* tetragonal Zn₄MnTe₄Se (space group I4̄, #82): r2SCAN+rVV10 shifted to the HSE06 gap refractive index at long wavelengths 2.67, electronic permittivity 7.11, refractive index at 589 nm 2.93, birefringence at long wavelengths 0.001, birefringence at 589 nm 0.006, onset of direct absorption at 1 per μm 2.47 eV
* cubic Rb₃BiSe₃ (space group P2₁3, #198): r2SCAN shifted to the HSE06 gap + SOC refractive index at long wavelengths 2.18, electronic permittivity 4.73, refractive index at 589 nm 2.42, onset of direct absorption at 1 per μm 2.58 eV, computed onset above band gap 0.02 eV, onset of direct absorption at 10 per μm 2.66 eV
* tetragonal Ca₂PdF₆ (space group P4₂/mnm, #136): r2SCAN shifted to the HSE06 gap refractive index at long wavelengths 1.49, electronic permittivity 2.23, refractive index at 589 nm 1.51, birefringence at long wavelengths 0.033, birefringence at 589 nm 0.034, Abbe number 57
* rhombohedral Cu₂MgSe₂ (space group R3̄m, #166): r2SCAN shifted to the HSE06 gap refractive index at long wavelengths 2.82, electronic permittivity 7.97, refractive index at 589 nm 3.04, birefringence at long wavelengths 0.089, birefringence at 589 nm 0.141, onset of direct absorption at 1 per μm 1.43 eV
* monoclinic Sr₂O(SO₄) (space group C2/m, #12): r2SCAN shifted to the HSE06 gap refractive index at long wavelengths 1.67, electronic permittivity 2.79, refractive index at 589 nm 1.69, birefringence at long wavelengths 0.032, birefringence at 589 nm 0.035, Abbe number 54
* orthorhombic Na₃LiI₄ (space group Cmmm, #65): r2SCAN+rVV10 shifted to the HSE06 gap refractive index at long wavelengths 1.89, electronic permittivity 3.56, refractive index at 589 nm 1.94, birefringence at long wavelengths 0.001, birefringence at 589 nm 0.001, Abbe number 25
* K3Cr11S18 (space group C2/m): r2SCAN shifted to the HSE06 gap refractive index at long wavelengths 2.79, electronic permittivity 7.77, refractive index at 589 nm 3.18, birefringence at long wavelengths 0.150, birefringence at 589 nm 0.223, onset of direct absorption at 1 per μm 2.44 eV
* LuCu2O4 (space group C2/c): r2SCAN shifted to the HSE06 gap refractive index at long wavelengths 2.64, electronic permittivity 6.97, refractive index at 589 nm 3.71, birefringence at long wavelengths 0.594, birefringence at 589 nm 0.770, onset of direct absorption at 1 per μm 1.88 eV
* C6H3KN8O9 (space group P-1): r2SCAN+rVV10 shifted to the HSE06 gap refractive index at long wavelengths 1.87, electronic permittivity 3.49, refractive index at 589 nm 1.97, birefringence at long wavelengths 0.452, birefringence at 589 nm 0.540, Abbe number 9.8
* tetragonal ZrSb₄O₁₂ (space group I4/mmm, #139): r2SCAN shifted to the HSE06 gap refractive index at long wavelengths 1.98, electronic permittivity 3.92, refractive index at 589 nm 2.04, birefringence at long wavelengths 0.041, birefringence at 589 nm 0.038, Abbe number 22
* monoclinic Ca₅MgS₆ (space group C2/m, #12): r2SCAN shifted to the HSE06 gap refractive index at long wavelengths 2.14, electronic permittivity 4.59, refractive index at 589 nm 2.22, birefringence at long wavelengths 0.000, birefringence at 589 nm 0.000, Abbe number 21
* monoclinic Sr₂PdHfO₆ (space group P2₁/c, #14): r2SCAN shifted to the HSE06 gap refractive index at long wavelengths 2.29, electronic permittivity 5.23, refractive index at 589 nm 2.41, birefringence at long wavelengths 0.010, birefringence at 589 nm 0.011, Abbe number 13
* monoclinic SrCaAt₄ (space group P2/m, #10): r2SCAN+rVV10 shifted to the HSE06 gap refractive index at long wavelengths 2.06, electronic permittivity 4.24, refractive index at 589 nm 2.14, birefringence at long wavelengths 0.008, birefringence at 589 nm 0.010, Abbe number 17
* monoclinic Na₂PtIr₂S₆ (space group C2/m, #12): r2SCAN shifted to the HSE06 gap refractive index at long wavelengths 2.95, electronic permittivity 8.68, refractive index at 589 nm 3.81, birefringence at long wavelengths 0.671, birefringence at 589 nm 1.089, onset of direct absorption at 1 per μm 1.97 eV
* monoclinic NiPdGaF₆ (space group C2/c, #15): r2SCAN+U shifted to the HSE06 gap refractive index at long wavelengths 1.55, electronic permittivity 2.39, refractive index at 589 nm 1.57, birefringence at long wavelengths 0.026, birefringence at 589 nm 0.028, Abbe number 31
* hexagonal WTeSe (space group P6̄m2, #187): r2SCAN+rVV10 shifted to the HSE06 gap refractive index at long wavelengths 3.69, electronic permittivity 13.6, refractive index at 589 nm 4.19, birefringence at long wavelengths 0.748, birefringence at 589 nm 0.834, onset of direct absorption at 1 per μm 1.59 eV
* orthorhombic Sr₂BiGaTe₅ (space group Cmc2₁, #36): r2SCAN+rVV10 shifted to the HSE06 gap refractive index at long wavelengths 3.21, electronic permittivity 10.3, refractive index at 589 nm 3.83, birefringence at long wavelengths 0.151, birefringence at 589 nm 0.391, onset of direct absorption at 1 per μm 1.39 eV
* monoclinic Zn₂As₂O₇ (zinc pyroarsenate) (space group C2/c, #15): r2SCAN shifted to the HSE06 gap refractive index at long wavelengths 1.78, electronic permittivity 3.17, refractive index at 589 nm 1.81, birefringence at long wavelengths 0.042, birefringence at 589 nm 0.043, Abbe number 44
* orthorhombic NiCo₂O₆ (space group Cmce, #64): r2SCAN+U+rVV10 shifted to the HSE06 gap refractive index at long wavelengths 2.90, electronic permittivity 8.40, refractive index at 589 nm 3.31, birefringence at long wavelengths 0.721, birefringence at 589 nm 0.928, onset of direct absorption at 1 per μm 2.47 eV
* orthorhombic C₂H₈AgAsF₆N₂ (space group Pnma, #62): r2SCAN+rVV10 shifted to the HSE06 gap refractive index at long wavelengths 1.54, electronic permittivity 2.36, refractive index at 589 nm 1.55, birefringence at long wavelengths 0.012, birefringence at 589 nm 0.012, Abbe number 50
* hexagonal WMoSe₃S (space group P6̄m2, #187): r2SCAN+rVV10 shifted to the HSE06 gap refractive index at long wavelengths 3.52, electronic permittivity 12.4, refractive index at 589 nm 4.39, birefringence at long wavelengths 0.735, birefringence at 589 nm 1.545, onset of direct absorption at 1 per μm 1.85 eV
* triclinic C₁₅H₁₂N₄O₄ (space group P1̄, #2): r2SCAN+rVV10 shifted to the HSE06 gap refractive index at long wavelengths 1.83, electronic permittivity 3.36, refractive index at 589 nm 1.89, birefringence at long wavelengths 0.507, birefringence at 589 nm 0.578, Abbe number 18
* hexagonal V₃SiS₆ (space group P6₃/mcm, #193): r2SCAN shifted to the HSE06 gap refractive index at long wavelengths 4.44, electronic permittivity 19.7, refractive index at 589 nm 4.02, birefringence at long wavelengths 0.614, birefringence at 589 nm 1.343, onset of direct absorption at 1 per μm 0.89 eV
* trigonal MgTcF₆ (space group P3̄1c, #163): r2SCAN shifted to the HSE06 gap refractive index at long wavelengths 1.56, electronic permittivity 2.44, refractive index at 589 nm 1.58, birefringence at long wavelengths 0.011, birefringence at 589 nm 0.013, Abbe number 54